* gas-phase electron–NBr2 collision process yielding the NBr⁺ fragment ion, a neutral Br atom and 2 free electrons: ωB97M-V//ωB97X-D3(BJ) (remark: not checked against measurements) thermodynamic energy threshold E_thr at 0 K 11.96 eV